Computed values

CsRbPtCl6 in F-43m by DFT (PBEsol) => ρ 4.098 g cm⁻³, mean nearest-neighbor separation 2.596 Å, lattice constant a 10.05 Å, mean interatomic distance between cesium and its 12 nearest neighbouring atoms 3.558 Å, mean interatomic distance between rubidium and its 12 nearest neighbouring atoms 3.558 Å
BiSbSe3, sheet by DFT-LDA => conduction band minimum below the vacuum level 5.30 eV